DFT results

compound & symmetry & method & formation energy per atom [eV atom⁻¹] \\
\hline
HfTa2TiSe8 & Cm & r2SCAN+D3(BJ) & -1.16 \\